Simulation summary

Calculations on the etch step (*Ge)(*Si)(*SiH)GeH + H2O2(g) → (*Ge)(*SiH)GeH(OH) + *Si(OH) (H2O2 breaking the Ge-Si back bond) on (2×1) Si$_{0.5}$Ge$_{0.5}$(100) with one hydrogen atom chemisorbed on each atom of the surface dimers (initial d(Ge–H) = 1.54 Å, d(Ge–Si) = 2.40 and 2.46 Å, d(Ge–Ge) = 2.44 Å at the reacting Ge, cleaved bond 2.40 Å, cell area 1.22 nm²) with r2SCAN+rVV10 (remark: one random arrangement of the alloy) yield a length of the new Ge-O bond in the product of 1.84 Å and a length of the new Si-O bond in the product of 1.65 Å.

Calculations on NiCl$_2$ + SiHCl → Ni(SiHCl$_2$)Cl (insertion, gas phase) with ωB97M-V//ωB97X-D3(BJ) (remark: this method missed its lab check on transition metals' reaction enthalpies; an atom bridges the metal and another atom in the product) yield a reaction enthalpy at 298 K of -179.0 kJ/mol, a Gibbs energy of reaction at 100 °C and 1 bar of -119.9 kJ/mol, a Gibbs energy of reaction at 200 °C and 1 bar of -104.0 kJ/mol, a Gibbs energy of reaction at 300 °C and 1 bar of -88.3 kJ/mol and a Gibbs energy of reaction at 400 °C and 1 bar of -72.7 kJ/mol.